Relaxed structures from a DFT study of a free-standing 0.92 nm thick (100) film of Mo3Si (Pm-3n); 7 atomic layers, both faces Mo/Si-terminated

They can include metastable forms, forms that only their symmetry keeps from distorting, and reference structures, such as a clean host or a free molecule. Many lattices were held, and may come from another functional.

A film (11 Mo and 4 Si atoms), relaxed in PBEsol:
15
Lattice="4.8891 0 0 0 4.8891 0 0 0 22.3" pbc="T T F"
Si 0 0 7.578
Mo 2.445 1.206 7.726
Mo 2.445 3.684 7.726
Mo 0 2.445 8.558
Mo 1.213 0 9.971
Mo 3.676 0 9.971
Si 2.445 2.445 9.978
Mo 0 2.445 11.15
Si 0 0 12.322
Mo 2.445 1.232 12.329
Mo 2.445 3.657 12.329
Mo 0 2.445 13.742
Mo 1.239 0 14.574
Mo 3.65 0 14.574
Si 2.445 2.445 14.722

A film (11 Mo and 4 Si atoms), relaxed in r2SCAN:
15
Lattice="4.8891 0 0 0 4.8891 0 0 0 22.3" pbc="T T F"
Si 0 0 7.55
Mo 2.445 1.209 7.689
Mo 2.445 3.68 7.689
Mo 0 2.445 8.53
Mo 1.213 0 9.96
Mo 3.676 0 9.96
Si 2.445 2.445 9.967
Mo 0 2.445 11.15
Si 0 0 12.333
Mo 2.445 1.232 12.34
Mo 2.445 3.658 12.34
Mo 0 2.445 13.77
Mo 1.236 0 14.611
Mo 3.653 0 14.611
Si 2.445 2.445 14.75
